{"compound": "glassy InGaZnO4", "system": "Ga atom (with a share of the trapped electrons; neighbours O at 1.89, 1.90 and 1.91 Å; nearest metal Zn at 2.56 Å; 1.7 Å from the defect) at an O vacancy (charge 0; the missing O was bonded to 1 In, 1 Ga and 1 Zn; nearest metals Ga at 1.7 Å, Zn at 1.8 Å, In at 2.4 Å, Zn at 3.2 Å and In at 3.4 Å)", "method": "HSE06 ΔSCF on r2SCAN geometries", "remark": "not checked against measurements; a learned potential made the glass", "Ga 2p core-level shift (CLS) from the mean Ga binding energy in the pristine film [eV]": -1.04}
{"compound": "glassy Ga2O3", "system": "Ga atom (neighbours O at 1.89, 1.89, 1.98 and 2.09 Å; H at 1.60 Å; nearest metal Ga at 2.85 Å; 1.6 Å from the defect) at an O vacancy holding one H (charge -1; as H on metal; the missing O was bonded to 3 Ga; nearest metals Ga at 1.7 Å, Ga at 1.8 Å, Ga at 2.5 Å, Ga at 3.0 Å and Ga at 3.7 Å)", "method": "r2SCAN ΔSCF", "remark": "not checked against measurements; a learned potential made the glass; metals trap two of the electrons, and in HSE06 such forms are almost never as stable as charge +1; without the cell's charged background, about 0.2 eV higher per unit of positive charge", "Ga 2p core-level shift (CLS) from the mean Ga binding energy in the pristine film [eV]": -0.14}
{"compound": "gallium mononitride", "system": "N–S defect pair (N_i–S_N), charge 0, atom: Ga with 3 N at 1.91 to 1.92 Å and 1 S at 2.16 Å, 2.2 Å from the defect", "method": "PBEsol ΔSCF on r2SCAN geometries", "remark": "such values missed their lab check, which had only other elements", "Ga 2p core-level shift (CLS) referenced to the ideal bulk crystal [eV]": 0.14}
{"compound": "zinc-blende GaAs", "space_group": "F-43m", "system": "As on Ga's site, charge 0, atom: Ga with 4 As at 2.45 Å, 4.0 Å from the defect", "method": "HSE06 ΔSCF on r2SCAN geometries", "remark": "such values missed their lab check, which had only other elements; one k-point can split like atoms by about 0.3 eV", "Ga 2p core-level shift (CLS) referenced to the ideal bulk crystal [eV]": 0.03}